Formula  Space group  System  Functional  Calculated band gap [eV]
Ga1 In4 P3 Sb2  R3m  at p = 4 GPa  DFT-r2SCAN  0.0